Compound, Case, Method, Remark, Minimum energy thermochemically required for the reaction at 0 K [eV]
gas-phase dissociative electron attachment e⁻ + Zn(NMe2)2 → Zn(NMe2)⁻ + NMe2, -, r2SCAN-D4//ωB97X-D3(BJ), not checked against measurements, 1.38
the gas-phase dissociative ionization e⁻ + EtNH2 → NHEt⁺ (rearranged) + H + 2 e⁻, parent molecule: ethylamine, r2SCAN-D4//ωB97X-D3(BJ), -, 9.43
the gas-phase dissociative ionization e⁻ + SeMe(SMe) → Se(SMe)⁺ + CH3 + 2 e⁻, -, ωB97M-V//ωB97X-D3(BJ), not checked against measurements, 10.80
the gas-phase dissociative electron attachment e⁻ + Ir(Me-amd)2 → Ir(Me-amd) + Me-amd⁻, "Me-amd: N,N'-dimethylacetamidinato", ωB97M-V//ωB97X-D3(BJ), not checked against measurements, 3.32